Compound & Case & Theory & Remark & Result \\
\hline
H2* → 2 H* on O-precovered Mo(110) (10.7 O/nm²) & 1.12 nm² surface supercell & r2SCAN+rVV10//rev-vdW-DF2 & the same calculation in rev-vdW-DF2 missed its lab check on clean surfaces' barriers; the layer has a lower arrangement that the search missed & forward activation barrier from the adsorbed reactant 0.14 eV; transition-state energy relative to the gas-phase reactant -0.22 eV; ΔE_TS relative to the clean surface (gas-phase reference for both) 0.23 eV \\
the reaction Ru(PhEt)(chd)* → Ru(cyclo[CH2CHCHCHCHCH])(PhEt)* + H* on Ru(0001) precovered with 5.0 O per nm² & 1.59 nm² cell, PhEt: ethylbenzene, chd: 1,3-cyclohexadiene & r2SCAN+rVV10//rev-vdW-DF2 & the same calculation in rev-vdW-DF2 missed its lab check on clean surfaces' barriers & forward activation barrier from the adsorbed reactant 1.57 eV; ΔE_TS relative to the clean surface (gas-phase reference for both) 0.41 eV \\
the reaction C6H6* → cyclo[CCHCHCHCHCH]* + H* on Rh(211) & - & RPBE//rev-vdW-DF2 & - & forward activation barrier from the adsorbed reactant 1.29 eV; transition-state energy relative to the gas-phase reactant 0.31 eV \\